DFT results

Q: What does r2SCAN+rVV10 give for monoclinic La2ThGeSe3 (space group Cc)?
A: The total magnetic moment per atom is 0.00 μB per atom.

Q: What does DFT-r2SCAN give for rhombohedral cobalt gallium germanide Co9Ga8Ge2 (space group R-3m) (NM calculation)?
A: The cell volume per atom is 12.0 Å3/atom.

Task: estimate the DFT-PBE result for Ca5Ge3 (space group I4/mcm).
Answer: theoretical density 3.13 g/cm3, decomposition energy (negative if stable) -1 meV per atom, cohesive energy 3.22 eV atom⁻¹ and electronic density of states at the Fermi level N(EF) 0.43 per eV per atom
Experiment gives it a density of 3.16 g/cm³ (Cr5B3 type, single crystal, X-ray density).

Task: estimate the DFT-r2SCAN result for cubic lanthanum ytterbium oxide La2YbO4 (space group Fd-3m).
Answer: compression modulus 98 GPa